First-principles data

Crystal; Space group; System; Functional; Result; lab value
3R-TaSe₂; -; -; BEEF-vdW; "density of states within about 0.2 eV of the Fermi energy 0.834 states/eV per atom; mean Fermi speed 2.493 10⁵ m/s"; -
FrCsRhF₅; #47; -; HSE06; effective mass of electrons 0.73 m0; -
RbKCsRhH₆; #156; -; PBEsol; "Hill shear modulus 6.47 GPa; VRH-averaged elastic modulus E 16.26 GPa; elastic constant C11 22.62 GPa; elastic constant C12 6.19 GPa; elastic constant C13 0.55 GPa"; -
InGa₂Al₂P₅; #119; -; PET-OMat-S (machine-learned potential); "elastic constant C44 56.25 GPa; Poisson's ratio (Voigt–Reuss–Hill average) 0.255; empirical Vickers hardness estimate 6.618 GPa; v_L (polycrystal) 6.158 km s⁻¹; polycrystalline transverse sound velocity 3.533 km s⁻¹; Debye temperature from elastic wave velocities 417.6 K"; -
BaVBiO₆; #149; -; r²SCAN+D3(BJ); ΔE_f -2.09 eV/atom; -
Pd₃Ag; #12; -; PET-OMAD-S (machine-learned potential); highest Gamma-point phonon wavenumber of the calculated cell 222.2 1/cm; -
Bi₆S₂Se₂Te₅; #12; -; r²SCAN+D3(BJ); mean first-shell distance ⟨R⟩ for the Bi site 3.017 Å; -
TiCo2Ga; Fm-3m; +4.5% biaxial strain in the (001) plane; WC; net spin moment 0.22 μ_B/atom; unstrained TiCo2Ga (Fm-3m): saturation moment per atom 0.188 μB (at 4.2 or 5 K)